Computed values

[ωB97M-V//ωB97X-D3(BJ)] gas-phase dissociation GaMe(NMe3) → GaMe + NMe3 (remark: not checked against measurements): energy required to break the bond at T = 0 K = 0.45 eV
[CCSD(T)//ωB97X-D3(BJ)] gas-phase dissociation Si(vinyl)Cl2 → SiCl2 + C2H3 (remark: not checked against measurements): energy required to break the bond at T = 0 K = 2.35 eV
[B2GP-PLYP-D3(BJ)//ωB97X-D3(BJ)] gas-phase dissociation Cu(acac)(PF3) → Cu(acac) + PF3, acac: acetylacetonato (remark: not checked against measurements): energy required to break the bond at T = 0 K = 1.59 eV
[B2GP-PLYP-D3(BJ)//ωB97X-D3(BJ)] gas-phase dissociation Co(MeCp)(CO) → Co(MeCp) + CO (remark: not checked against measurements; spin-contaminated): energy required to break the bond at T = 0 K = 2.15 eV
[r2SCAN-D4//ωB97X-D3(BJ)] gas-phase dissociation InCl(NMe2) → InCl + NMe2 (remark: not checked against measurements): energy required to break the bond at T = 0 K = 0.53 eV
[ωB97M-V//ωB97X-D3(BJ)] gas-phase dissociation Ti(NMe2) → Ti + NMe2 (remark: not checked against measurements; a ground state's spin is unsure): energy required to break the bond at T = 0 K = 2.68 eV
[r2SCAN-D4//ωB97X-D3(BJ)] gas-phase dissociation MoCl5(NMe3) → MoCl4(NMe3) + Cl (remark: not checked against measurements): energy required to break the bond at T = 0 K = 1.86 eV
[CCSD(T)//ωB97X-D3(BJ)] MoH(CO) → MoH + CO (gas phase) (remark: not checked against measurements): energy required to break the bond at T = 0 K = 0.84 eV
[r2SCAN-D4//ωB97X-D3(BJ)] H atom loss from gaseous TiH2 to form TiH (remark: not checked against measurements): energy required to break the bond at T = 0 K = 2.59 eV
[r2SCAN-D4//ωB97X-D3(BJ)] gas-phase dissociation GaMe2(NEt2) → GaMe(NEt2) + CH3 (remark: not checked against measurements): energy required to break the bond at T = 0 K = 3.01 eV
[PBE0-D3(BJ)//ωB97X-D3(BJ)] RuF2(NH2) → RuF2 + NH2 (gas phase) (remark: not checked against measurements; a ground state's spin is unsure): energy required to break the bond at T = 0 K = 2.07 eV
[B2GP-PLYP-D3(BJ)//ωB97X-D3(BJ)] gas-phase dissociation SiH3(NHtBu) → SiH2(NHtBu) + H (remark: not checked against measurements): energy required to break the bond at T = 0 K = 3.74 eV
[PBE0-D3(BJ)//ωB97X-D3(BJ)] H atom loss from gaseous NbH3 to form NbH2 (remark: not checked against measurements; a structure keeps a stray imaginary mode): energy required to break the bond at T = 0 K = 2.63 eV
[CCSD(T)//ωB97X-D3(BJ)] gas-phase dissociation InMe2(OMe) → InMe2 + OCH3 (remark: not checked against measurements): energy required to break the bond at T = 0 K = 3.49 eV
[B2GP-PLYP-D3(BJ)//ωB97X-D3(BJ)] the gas-phase dissociation SbH2(NEtMe) → SbH(NEtMe) + H (remark: not checked against measurements): energy required to break the bond at T = 0 K = 2.54 eV
[B2GP-PLYP-D3(BJ)//ωB97X-D3(BJ)] gas-phase dissociation iPrCpH → C5H5 (SMILES [C]1=CC=CC1) + iPr, parent molecule: 1-isopropylcyclopentadiene (remark: not checked against measurements): energy required to break the bond at T = 0 K = 4.45 eV